DFT results

a Si dangling bond (backed by two C and one N) near the interface of nitrided SiO2 on 4H-SiC(11-20), 0.6 Å into the 4H-SiC from interface 2, total charge 0, reaction: Si• + H2 → Si-H + H | hybrid DFT (HSE06) (remark: one path at one site in one model; this method missed its lab check) | energy of the reaction-path starting point relative to the neutral dangling bond and H₂ at infinite separation: 0.45 eV | reaction energy referenced to isolated reactants, with the products fully separated: 0.62 eV
amorphous SiO2 with 4.1 OH per nm², MoCl5 adsorbed, 1.45 nm² cell | r2SCAN+rVV10 (remark: one patch of a glass that a learned potential made; the slab has a lower form) | μ_cell(after adsorption) − μ_cell(before adsorption), positive for the positive end outward: -0.06 e Å | zero-point vibrational energy correction to E_ads: 0.01 eV | harmonic ΔS of adsorption at 250 °C and 1 bar: -191 J/(mol K)